Simulation summary

With GGA-PBEsol, we obtain for Ni2In (No. 62) (+1.5% uniaxial strain along [001]) a computed energy gap of 0.00 eV. Calculations on PbBi2Te2Se2 (No. 10) with N12-SX yield a computed energy gap of 0.82 eV.